At the DFT (LDA) level, rhombohedral CdBe3SSe3 (R3m, No. 160) shows an enthalpy of formation of -0.74 eV per atom.
At the MACE-MPA-0 (machine-learned potential) level, orthorhombic ordered Sr0.5Ca0.5TiO3 (Cmcm, No. 63) shows an enthalpy of formation of -3.28 eV per atom.